Computed values

amorphous Al2O3 surface at a coverage of 7.2 OH per nm², Si atom (bonded to O and 3 C) of intact adsorbed SiMe3(OEt), at a coverage of 0.90/nm² by r2SCAN on r2SCAN+rVV10 geometries (remark: one small patch, and a learned potential made the glass; the surface is metastable, as it has a lower form) -> atoms-in-molecules (AIM) charge on Si in the ground state 2.88 e, Si Bader charge (core-hole state, incl. hole charge) 2.10 e, adsorbate Bader electron gain in the core-hole state (overstates charge transfer) 0.08
CN* → C* + N* on Ru(10-15) by r2SCAN+rVV10//rev-vdW-DF2 (remark: the same calculation in rev-vdW-DF2 missed its lab check) -> transition-state energy relative to the adsorbed reactant 1.46 eV
C [Fd-3m], point defect Ge_C, 1 × 10²⁰ neutral defects per cubic centimeter by PBEsol (partly with r2SCAN force constants) + T-matrix and Boltzmann transport (remark: the same calculation in r2SCAN missed its lab check) -> mean phonon-defect scattering rate τ⁻¹ at 4 THz from the mass perturbation VM alone 1.6 ns⁻¹, mean phonon-defect scattering rate τ⁻¹ at 6 THz from the mass perturbation VM alone 15 ns⁻¹, mean phonon-defect scattering rate τ⁻¹ at 8 THz from the mass perturbation VM alone 150 ns⁻¹, mean phonon-defect scattering rate τ⁻¹ at 12 THz from the mass perturbation VM alone 200 ns⁻¹, mean phonon-defect scattering rate τ⁻¹ at 16 THz from the mass perturbation VM alone 71 ns⁻¹, mean phonon-defect scattering rate τ⁻¹ at 24 THz from the mass perturbation VM alone 78 ns⁻¹
tetragonal (P42/nmc) ZrO2:Sr with Sr at a cation-site fraction of 3.12% and compensating V_O at an O-site fraction of 1.56%, lattice-matched to the polar phase's (001) plane under -1% biaxial strain, own minimum-energy orientation, cation disorder from a single Zr31SrO63 SQS by r2SCAN+rVV10 -> average transverse effective charge Z*T of Sr 2.64 e, average transverse effective charge Z*T of Zr 5.42 e, average transverse effective charge Z*T of O -2.71 e
melt-quenched amorphous InGaZnO4 (quench rate 270 K/ps), In atom (bonded to 5 O at 2.06 to 2.27 Å), pristine, quenched model 5 by r2SCAN with semicore states (remark: such values missed their lab check, which had only other elements; a learned potential made the glass) -> ¹¹⁵In nuclear quadrupole coupling constant (C_Q) -98 MHz
C2H2* → CHC* + H* on Rh(111) precovered with 4.0 CH3C/nm², cell cross-section 1.01 nm^2 by RPBE//rev-vdW-DF2 -> transition-state energy relative to the adsorbed reactant 1.05 eV, reverse activation barrier from the separately adsorbed products 0.70 eV, TS energy shift, covered minus clean surface, gas-referenced 0.26 eV
wurtzite Al0.67Sc0.33N(0001) film sandwiched between C-terminated TiC(111) electrodes under short-circuit conditions, 8 cation planes thick, ordered alloy with zigzag chains of the rarer cation, rock-salt TiC strained to fit the film, single domain, at the interface that the polarization points away from by r2SCAN+rVV10 (remark: not checked against measurements; the electrode is strained by up to 7.1%; an electrode reconstructed; an interface reacted) -> interlayer spacing between the last cation layer of the film and the first electrode layer 1.50 angstrom, buckling of the first electrode layer 1.22 angstrom, areal Bader charge density of the nearer half of the electrode 0.22 e/nm², mean Bader charge q_Bader of the film's outermost N -1.83 e, maximum protrusion of film nitrogen beyond the film's outermost cations 2.36 angstrom
Ta substituting for one Al atom at a depth of 2.1 Å in Al/Co-terminated CoAl(110) by BEEF-vdW on rescaled rev-vdW-DF2 geometries (remark: the same calculation in rev-vdW-DF2 missed its lab check on pure metals) -> Ta-for-Al substitution energy vs. solid tantalum and aluminum 0.36 eV, energy change on moving the impurity to this site from an equivalent site 4.1 Å below the surface -0.39 eV
SiH(NMe2)3 adsorbed on bare rutile SnO2(110), associative (non-dissociative) adsorption at 0.78 nm⁻² by r2SCAN+rVV10 (remark: at best metastable, as a reacted form is lower in r2SCAN+rVV10) -> shortest N(adsorbate)-Sn(surface) bond length 2.40 angstrom, largest Δd(Si-N) on adsorption 0.102 angstrom, largest Δd(C-N) on adsorption 0.055 angstrom, largest Δd(Si-H) on adsorption -0.037 angstrom
Ga2O3 [C2/m], prototype: β-Ga2O3, cell: b < c < a, beta = 104°, compression ∥ [100], other σij = 0 by r²SCAN -> volumetric strain (expansion positive) under 0.8% compressive strain -0.3 %, volumetric strain (expansion positive) under 2% compressive strain -0.8 %, volumetric strain (expansion positive) under 4% compressive strain -1.6 %, volumetric strain (expansion positive) under 6% compressive strain -2.5 %, volumetric strain (expansion positive) under 8% compressive strain -3.5 %, volumetric strain (expansion positive) under 8.8% compressive strain -4.0 %
GaP [F-43m], Te_P at the (110) APB, after a lateral shift from the ideal structure, charge state +1 by r2SCAN (VASP) (remark: not checked against measurements; the reference site may not be converged) -> E_seg at the site nearest the fault plane, negative for binding 0.282 eV, minimum segregation energy among sites near the fault, negative if attractive -0.012 eV
amorphous In-Ga-Zn oxide (In:Ga:Zn = 1:3:6), Ga atom (neighbours O at 1.78, 1.78 and 1.86 Å; nearest metal Zn at 3.03 Å; 1.82 Å from the defect) with the most spin in its sphere at an O vacancy (charge +1; the missing O was bonded to 1 Ga and 3 Zn; nearest metals Ga at 1.8 Å, Zn at 1.9 Å, Zn at 2.1 Å, Zn at 2.6 Å and Zn at 3.3 Å) by LAK on r2SCAN geometries (remark: a learned potential made the glass; this form is never the stable one in HSE06) -> s contribution to the local spin moment in the PAW sphere 0.029 electrons, atomic p spin population (PAW sphere) 0.052 electrons, d-orbital spin population in the atom's PAW sphere 0.016 electrons
carbon-bridged OSG (SiCOH) with bridging CH2:O = 1:3 (model Si32C16O48H32), one He atom, lowest-energy interstitial site of one cell, centre 2.79 Å from the nearest pristine host atom, shortest contact with the host He···H 2.80 Å, static configuration by r2SCAN+rVV10 (remark: the glass is a bond-switching model) -> atoms-in-molecules (AIM) charge on helium -0.01 e, maximum displacement d_max of any glass atom 0.02 angstrom, ΔE_strain of the amorphous host 0.00 eV
gas-phase dissociative electron attachment e⁻ + MeSO3H → CH3SO3 + H⁻, parent molecule: methanesulfonic acid by PBE0-D3(BJ)//ωB97X-D3(BJ) (remark: not checked against measurements) -> 0 K thermochemical threshold energy 3.77 eV
Cu [Fm-3m], cleavage fracture on a (111) plane decorated with Hf_Cu substitutional defects, Hf areal density 4.52 nm⁻², i.e. 1 per 4 in-plane primitive cells, uncharged cell, interlayer spacing 2.06 Å at the cut by r2SCAN+rVV10 on r2SCAN geometries (remark: the same calculation in r2SCAN missed its lab check) -> segregation energy per Hf atom from the bulk to the relaxed fracture surface (negative for an embrittler) -0.52 eV, relative change in relaxed work of separation with respect to the pure crystal -10.1 %
amorphous In-Ga-Zn oxide (In:Ga:Zn = 2:1:1), O atom (bonded to 2 In and 1 Zn; 2.91 Å from the defect) at an O vacancy (charge 0; the missing O was bonded to 2 In and 2 Zn; nearest metals In at 1.3 Å, In at 1.8 Å, Zn at 2.3 Å, Zn at 2.7 Å and Ga at 3.5 Å) by r²SCAN (remark: not checked against measurements; a learned potential made the glass; includes a lasting rearrangement of the glass; with the core hole its sign may differ) -> O 1s binding energy shift in the initial-state approximation, relative to the O mean in the pristine film -0.13 eV, O 1s BE shift (initial state only, same atom, defective minus pristine) 0.38 eV